Simulation summary

With r²SCAN+rVV10, we obtain for ThCo(20-21) (space group P63/mmc) (no spin) a vacuum work function of 3.1 eV.
With r²SCAN, we obtain for Hf5NiSb3(0001) (space group P63/mcm) (no spin) a vacuum work function of 3.4 eV.